Computed values

According to DFT (PBEsol), NbW4Mo (space group Amm2) has a bulk modulus of 292 GPa.
At the DFT (r2SCAN) level, neutral Ti on the Ta site in TiTa2NbC4 (space group P4/mmm) (32-atom supercell) shows a density of states within about 0.4 eV of the Fermi level of 0.303 states/eV per atom.
According to DFT (PBEsol), the BaCuAs (001) surface (space group P213) (d_slab = 16.5 Å) has an ionization potential of 2.97 eV.
According to DFT (PBEsol), a neutral Al monovacancy (next to 6 Al, 3 Cu and 3 Ni) in Ni2CuAl2 (space group R3m) (35-atom supercell) has a density of states within about 0.4 eV of the Fermi level of 0.593 states/eV per atom.
According to DFT (r2SCAN), a neutral Sc monovacancy (14-fold site) in Sc3PdAg2 (space group P4/mmm) (24-atom supercell) has a mean outward shift of the defect site's first shell of neighbours of -0.041 Å and a largest shift of a host atom of 0.756 Å.
At the BEEF-vdW level, Au substituting for Rh in IrRhNi2 (space group I-4m2) (1 in 9) (remark: doubtful: it includes the strain energy of another functional's geometry) shows a substitution energy of 1.14 eV.
According to PET-OMAD-S+D3(BJ) (machine-learned potential), CdS (space group R3m) has a formation energy of -0.66 eV per atom. Experimentally, CdS (α, wurtzite, P63mc) has a formation enthalpy of -34.5 kcal/mol, or -0.748 eV/atom (298 K).
At the DFT (PBEsol) level, Ba3Ta4O12 (space group Im-3m) shows a formation energy of -3.04 eV per atom.
According to r2SCAN+SOC, substitutional Li on the Mg site (next to 6 Mg and 8 Zn) in Mg5PtZn4 (space group P4/mmm) (on 1 of 20 sublattice sites) (remark: doubtful) has a density of states within about 0.4 eV of the Fermi level of 0.255 states/eV per atom.
According to r2SCAN-L, substitutional Sb on the P site (3-fold site) in Mg2LaZnP3 (space group P63/mmc) (on 1 of 18 sublattice sites) has a theoretical widest gap near the Fermi level of 0.763 eV and a theoretical gap between filled and empty levels of 0.763 eV.
At the DFT (PBEsol) level, Mn6AlGa2B6 (space group C2/m) shows a net magnetic moment of 0.15 μB per atom.
According to DFT (LDA), the SrRh2Ga2 (100) surface (space group I4/mmm) (d_slab = 8.6 Å) (remark: doubtful: it includes the strain energy of another functional's geometry) has a surface energy of 1.55 J/m².
According to hybrid DFT (HSE06), substitutional As on the Te site in Pd7SnP2Te2 (space group I4/mmm) (on 1 of 4 sublattice sites) has a substitution energy of 0.64 eV.
According to hybrid DFT (HSE06), Pt6Ir4AlCo (space group Amm2) (remark: not the ground state; doubtful) has a volume of 14.5 Å³ per atom.
At the hybrid DFT (HSE06) level, the Cd2ZnSSe2 (11-20) surface (space group P3m1) (d_slab = 10.3 Å) shows a mean distance to the nearest neighbour of 2.465 Å, a distance between the film's outermost nuclei of 9.059 Å and a shortest distance between two atoms of 2.262 Å.
At the DFT (r2SCAN) level, a neutral Rh vacancy (4-fold site) in CaRh6As4 (space group P-6m2) (33-atom cell) shows a mean outward shift of the defect site's first shell of neighbours of -0.050 Å and a largest shift of a host atom of 0.076 Å.